Within PBEsol on HSE06 geometries, a N-for-O substitution adjacent to an Y-for-Hf substitution in monoclinic HfO2 in P21/c (charge +3, spin 1/2, on the O site with 3 Hf at a mean 2.08 Å, about C1 symmetry, nucleus: O with 1 N at 1.34 Å, 2 Hf at 2.20 to 2.49 Å and 1 Y at 2.30 Å, 1.34 Å from the atom with the most spin) is found to have a Fermi contact hyperfine coupling a_iso of ¹⁷O of -7.83 MHz, an electron–nuclear dipolar coupling constant T for ¹⁷O (A∥ = A_iso + 2T) of -29.8 MHz, an oxygen-17 quadrupole coupling constant (QCC) of -10.9 MHz and a Voronoi spin population of the atom of 0.171 electrons.